Calculated properties

formula, symmetry, theory, remark, result
Sc2OsAu (111), "Fm-3m, no. 225", r2SCAN, -, surface formation energy 1.62 J m⁻²
Co2ZnSi, P4/mmm, r2SCAN, -, cell volume per atom 10.9 Å³/atom
CoPt3O6, Cmmm, "PBEsol+DMFT at 600 K, paramagnetic", -, largest instantaneous local magnetic moment along one axis from DMFT 2.93 μ_B; largest long-lived local moment along one axis in paramagnetic DMFT 2.91 μ_B; paramagnetic bandgap Eg calculated with DMFT 0.4 eV
VCo2Ni, R-3m, r2SCAN, -, largest atom-resolved magnetic moment 1.13 μ_B; magnetization 0.30 T; magnitude of the spin polarisation P at the Fermi energy 37 %
RbGe3As3, "Pnma, no. 62", DD-r²SCANH with spin-orbit coupling, -, difference between the lowest direct and fundamental band gaps (E_dir − Eg) in DD-r2SCANH 0.10 eV
FeNi4, P4/mmm, r2SCAN, -, cell volume per atom 10.8 Å³/atom
Sr5Cu2O8 (101), "I4/mmm, no. 139", r2SCAN, -, IP 4.73 eV
double perovskite Sr2ZnMoO6 (100), "I4/m, no. 87", r2SCAN, -, surface formation energy 0.94 J m⁻²
Na2LiCu(CO3)(PO4), P21/m, r²SCAN+U, -, K0 71 GPa
C49 zirconium disilicide, -, the RPA on the bulk modulus (on r²SCAN's orbitals), -, RPA bulk modulus 131.6 GPa
La3BiO6, "R-3, no. 148", r2SCAN, -, magnetic moment per atom 0.00 μB/atom
SrCuSeF, P4/nmm, the RPA on formation and cohesion (on r²SCAN's orbitals), -, formation energy E_f at the RPA level -2.28 eV atom⁻¹; atomisation energy per atom within the random phase approximation (RPA) 4.25 eV atom⁻¹
K2AsS3, "C2/m, no. 12", the RPA on formation and cohesion (on r²SCAN's orbitals), from grey As, formation energy E_f at the RPA level -0.96 eV atom⁻¹
YMnB4, "Pbam, no. 55", r2SCAN, -, K0 189 GPa
Ba2HgTeO6, "R-3, no. 148", r2SCAN, -, theoretical band gap Eg 0.98 eV
Ni8Ir, "I4/mmm, no. 139", r2SCAN, -, K0 231 GPa